Calculated properties

| formula | symmetry | case | method | result |
|---|---|---|---|---|
| Al(OH)₂Br·2H₂O | No. 15 | conduction-band electrons | HSE06 + SOC | Seebeck coefficient at 900 K (doping 1e+18 per cm³) -531 μV/K; Seebeck coefficient at 900 K (doping 1e+19 per cm³) -335 μV/K; Seebeck coefficient at 900 K (doping 1e+20 per cm³) -154 μV/K |
| Sc4Bi3Te | Cmmm | - | r²SCAN | resistivity rise at 300 K 0.36 % per K; resistivity at 77 K 3.8 μΩ cm; resistivity of 8nm wire along best of three axes at 300 K 41 μΩ cm; current weighted mean free path at 300 K 11 nm; Drude lifetime at 300 K 19 fs; electronic thermal conductivity by Wiedemann Franz at 300 K 29 W/(m K) |